{"formula": "bare W(110)", "case": "Ni atom (in C3NiO3; bonded to 3 C, and to 3 W of the surface) of the adsorbed product of the step Ni(CO)4 → Ni(CO)3* + CO*, coverage 0.88 per nm²", "xc": "RPBE ΔSCF on r²SCAN+rVV10 geometries", "remark": "not checked against measurements; the product may have lower forms; less sure for a transition metal in a compound", "work-function-corrected Ni 2p3/2 binding energy shift vs. Ni with 4 bonded C neighbours in Ni(CO)4 vapour (Φ of the adsorbate-free surface added) [eV]": -3.48}
{"formula": "bare Ni(111)", "case": "surface Ni atom (bonded to 9 Ni, and to Cl of the adsorbate; level with the adsorbate-free surface's top heavy atom; one of 3 alike) beside the adsorbed product of the step MoO2Cl2 → MoO2Cl* + Cl*, coverage 1.20 per nm²", "xc": "r²SCAN ΔSCF on r²SCAN+rVV10 geometries", "remark": "its lab check passed, but had no case like this; the product may have lower forms; about the mean of a spin-split line", "ΔEB(Ni 2p3/2) relative to the substrate line [eV]": -0.23, "Ni 2p3/2 CLS in the initial-state approximation, relative to the substrate peak [eV]": -0.28, "final-state term of ΔEB(Ni 2p3/2) relative to the substrate peak [eV]": 0.05}
{"formula": "clean (010) face of orthorhombic NiSi (Pnma, shortest axis b)", "case": "surface Ni atom (bonded to 6 Si, and to Ti of the adsorbate; 1.4 Å below the adsorbate-free surface's top heavy atom) beside intact adsorbed Ti(OMe)4, adsorbed at an areal density of 0.89/nm²", "xc": "RPBE ΔSCF on r²SCAN+rVV10 geometries", "remark": "its lab check passed, but had no case like this; the thin slab distorts; the surface is metastable, as it has a lower form; partly dissociated, with a bond stretched by over 18%", "ΔEB(Ni 2p3/2) relative to the substrate line [eV]": -0.24}